Computed values

When a slab model of the orthorhombic Pca21 HfO2 (111) surface (free-standing, 5 cation layers) (polar axis c, at +1.5% biaxial strain, with 1 × (OH⁻ added on the positive face and H⁺ added on the negative face) per 46 Å² cell) is calculated with one-shot HSE06 on r2SCAN+rVV10 orbitals and geometries (remark: not checked against measurements; sensitive to the arrangement of H), the change in ionization potential relative to the bare film (from the bulk VBM, averaged over both surfaces) is -0.65 eV.
When an m-ZrO2 (100) slab in vacuum (P21/c, 6 cation layers) (with 1 HF taken up on each face per 28 Å² cell) is calculated with one-shot HSE06 on r2SCAN+rVV10 orbitals and geometries (remark: not checked against measurements; sensitive to the arrangement of H), the change in ionization potential relative to the bare film (from the bulk VBM, averaged over both surfaces) is 0.45 eV.